PET-OMAD-S (machine-learned potential) predicts that monoclinic Si₂GeSn (Cm) has a mean atomic volume of 24 A^3/atom.
GGA-PBEsol predicts that monoclinic intermetallic GaAl (Cm) has a mean atomic volume of 17 A^3/atom.